formula; case; method; remark; pre-reactive complex energy relative to the separated reactants (free molecule and empty glass) [eV]
hydrogenated amorphous silicon carbide (SiC:H) with 42% H (modelled as Si40C44H60); reaction Si-C + NH3 → Si-NH2 + H-C of one molecule with one Si-C bond, at one 1.88 Å bond picked as typical, with the attacked Si bonded to 4 C, and the leaving C to 2 H and 2 Si at angles of 107°, 108° and 111° to the bond; r²SCAN+rVV10; "not checked against measurements; the glass is a bond-switching model"; -0.37
amorphous SiBCN network in which 8% of the atoms are hydrogen (simulation cell Si28B24N54C8H10); reaction Si-N + NH3 → Si-NH2 + H-N of one molecule with one Si-N bond, at one 1.71 Å bond picked for a low transition state, with the attacked Si bonded to 2 N and 1 C, and the leaving N to 3 Si at angles of 112° and 114° to the bond; r²SCAN on r²SCAN+rVV10 geometries; "not checked against measurements; the glass is a bond-switching model; this glass's gap and easiest reactions may be those of defects"; -1.61
amorphous TiO2; reaction Ti-O + H2O → Ti-OH + H-O of one molecule with one Ti-O bond, at one 1.92 Å bond picked for a low transition state, with the attacked Ti bonded to 5 O, and the leaving O to 3 Ti at angles of 105° and 114° to the bond; rev-vdW-DF2 on r²SCAN+rVV10 geometries; "not checked against measurements; a learned potential made the glass; other bonds change too; the search is unsure in glasses with a metal"; -0.86
phosphorus-doped oxide (PSG) with 1 P per 8 Si (Si32P4O74 cell); reaction P-O + HF → P-F + H-O of one molecule with one P-O bond, at one 1.57 Å bond picked as typical, with the attacked P bonded to 4 O, and the leaving O to 1 P and 1 Si at an angle of 132° to the bond; rev-vdW-DF2 on r²SCAN+rVV10 geometries; "not checked against measurements; the glass is a bond-switching model"; -0.18
Si27C18O45H54 supercell representing low-k OSG (SiCOH) with 2 terminal methyls per 3 Si; reaction Si-O + H2O → Si-OH + H-O of one molecule with one Si-O bond, at one 1.63 Å bond picked for a low transition state, with the attacked Si bonded to 4 O, and the leaving O to 2 Si at an angle of 126° to the bond; PBE0-D3(BJ) on r²SCAN+rVV10 geometries; "not checked against measurements; the glass is a bond-switching model"; -0.40
amorphous SiCN:H with a hydrogen content of 39 at.% (simulation cell Si36N22C28H54); reaction Si-H + HBr → Si-Br + H2 of one molecule with one Si-H bond, at one 1.5 Å bond picked as typical, with the attacked Si bonded to 1 H, 1 N and 2 C, and the leaving H to 1 Si; PBE0-D3(BJ) on r²SCAN+rVV10 geometries; "not checked against measurements; the glass is a bond-switching model"; -0.54
a-Na2Si2O5; reaction Na-O + H2O → Na-OH + H-O of one molecule with one Na-O bond, at one 2.48 Å bond picked for a low transition state, with the attacked Na bonded to 4 O, and the leaving O to 1 Si and 3 Na at angles of 96°, 120° and 121° to the bond; r²SCAN+rVV10; "not checked against measurements; a learned potential made the glass; other bonds change too; the search is unsure in glasses with a metal; includes a lasting rearrangement of the glass"; -1.26
amorphous SiOCN network in which 11% of the atoms are hydrogen (simulation cell Si40O40N18C10H14); reaction Si-C + H2 → Si-H + H-C of one molecule with one Si-C bond, at one 1.84 Å bond picked as typical, with the attacked Si bonded to 1 O, 2 N and 1 C, and the leaving C to 2 H and 2 Si at angles of 106°, 113° and 114° to the bond; rev-vdW-DF2 on r²SCAN+rVV10 geometries; "not checked against measurements; the glass is a bond-switching model"; -0.15
silicon oxycarbide (amorphous, 9 at% C, 0 at% H, model formula Si42C10O64); reaction Si-O + H2 → Si-H + H-O of one molecule with one Si-O bond, at one 1.68 Å bond picked for a low product, with the attacked Si bonded to 3 O and 1 C, and the leaving O to 2 Si at an angle of 125° to the bond; r²SCAN on r²SCAN+rVV10 geometries; "not checked against measurements; the glass is a bond-switching model"; -0.04
a-Y2Si2O7; reaction Si-O + H2O → Si-OH + H-O of one molecule with one Si-O bond, at one 1.62 Å bond picked for a low transition state, with the attacked Si bonded to 4 O, and the leaving O to 1 Si and 2 Y at angles of 94° and 126° to the bond; r²SCAN on r²SCAN+rVV10 geometries; "not checked against measurements; a learned potential made the glass; other bonds change too; the search is unsure in glasses with a metal"; -0.87
a-SiO2; reaction Si-O + NH3 → Si-NH2 + H-O of one molecule with one Si-O bond, at one 1.63 Å bond picked as typical, with the attacked Si bonded to 4 O, and the leaving O to 2 Si at an angle of 126° to the bond; r²SCAN+rVV10; "not checked against measurements; a learned potential made the glass; other bonds change too"; -0.35
B- and P-doped silica glass with B:P:Si = 3:2:14 (simulated as Si28B6P4O75); reaction B-O + HCl → B-Cl + H-O of one molecule with one B-O bond, at one 1.37 Å bond picked for a low transition state, with the attacked B bonded to 3 O, and the leaving O to 1 B and 1 Si at an angle of 127° to the bond; r²SCAN on r²SCAN+rVV10 geometries; "not checked against measurements; the glass is a bond-switching model"; 0.03
a-CaMgSi2O6; reaction Mg-O + H2O → Mg-OH + H-O of one molecule with one Mg-O bond, at one 2.1 Å bond picked for a low transition state, with the attacked Mg bonded to 4 O, and the leaving O to 1 Si, 1 Mg and 2 Ca at angles of 92°, 97° and 110° to the bond; PBE0-D3(BJ) on r²SCAN+rVV10 geometries; "not checked against measurements; a learned potential made the glass; other bonds change too; the search is unsure in glasses with a metal; includes a lasting rearrangement of the glass"; -0.44
bridged organosilica glass (SiCOH) with 25% CH2 and 75% O bridges (simulated as Si32C16O48H32); reaction Si-C + NH3 → Si-NH2 + H-C of one molecule with one Si-C bond, at one 1.85 Å bond picked as typical, with the attacked Si bonded to 2 O and 2 C, and the leaving C to 2 H and 2 Si at angles of 110°, 110° and 111° to the bond; PBE0-D3(BJ) on r²SCAN+rVV10 geometries; "not checked against measurements; the glass is a bond-switching model"; -0.50
amorphous SiO2 network averaging 1/6 OH group per Si atom (model stoichiometry Si36O75H6); reaction Si-OH + HF → Si-F + H2O of one molecule with one Si-OH bond, at one 1.61 Å bond picked as typical, with the attacked Si bonded to 4 O, and the leaving O to 1 H and 1 Si at an angle of 127° to the bond; r²SCAN+rVV10; "not checked against measurements; the glass is a bond-switching model"; -0.55
amorphous Si2N2O; reaction Si-O + HBr → Si-Br + H-O of one molecule with one Si-O bond, at one 1.64 Å bond picked as typical, with the attacked Si bonded to 1 O and 3 N, and the leaving O to 2 Si at an angle of 126° to the bond; PBE0-D3(BJ) on r²SCAN+rVV10 geometries; "not checked against measurements; a learned potential made the glass"; 0.13